## TaNb5C3 [R3]
DFT-r2SCAN results
density of states within about 0.4 eV of the Fermi level: 0.371 states/eV per atom